The (310) surface of CaSn3Se4 (Pm-3m) was studied in r2SCAN+rVV10, where its surface formation energy equals 0.5 J/m².

Within DFT (PBEsol), rutile-type ruthenia(101) surface is found to have a surface formation energy of 1.5 J/m².

Within DFT (PBEsol), the (001) surface of Mo7ReSi16 (P4/mmm) is found to have a surface formation energy of 2.5 J/m².

Within r2SCAN meta-GGA, L21 ScCo₂Si(110) surface is found to have a surface formation energy of 1.8 J/m².

Within r2SCAN meta-GGA, silver(I) tellurite(011) surface (P2₁/c) is found to have a surface formation energy of 0.3 J/m².

HB₃O₅(110) surface (P2₁) was studied in r2SCAN meta-GGA, where its surface formation energy equals 0.5 J/m².

strontium monotelluride(010) surface (Cmcm) was studied in r2SCAN+rVV10, where its surface formation energy equals 0.3 J/m².

Within r2SCAN+rVV10, Ca₂PbSnPo₃Te(100) surface (Pmmm) is found to have a surface formation energy of 0.4 J/m².

The (102) surface of CuMg2GaS4 (I-4) was studied in r2SCAN meta-GGA, where its surface formation energy equals 0.6 J/m².

Within DFT (PBEsol), Nb₂Mn₃Be(11-23) surface (R-3m) (without spin polarization) is found to have a surface formation energy of 3.2 J/m².

Within r2SCAN meta-GGA, the (001) surface of BaLa3Y2ScHfO12 (P21) is found to have a surface formation energy of 1.1 J/m².

FeGa₂Al₆(10-10) surface (P-62m) was studied in r2SCAN meta-GGA, where its surface formation energy equals 0.9 J/m².

BeThN₂(211) surface (I-42d) was studied in r2SCAN meta-GGA (remark: perhaps lowered by a distortion), where its surface formation energy equals 0.3 J/m².

orthorhombic cobalt ditelluride(110) surface (Pnnm) was studied in r2SCAN meta-GGA, where its surface formation energy equals 0.6 J/m².

Within r2SCAN meta-GGA, Cs₄(CN)Cl₃(131) surface (Aem2) (remark: perhaps lowered by a distortion) is found to have a surface formation energy of 0.2 J/m².

AgCuAl₂S₄(110) surface (Pc) was studied in r2SCAN meta-GGA, where its surface formation energy equals 0.5 J/m².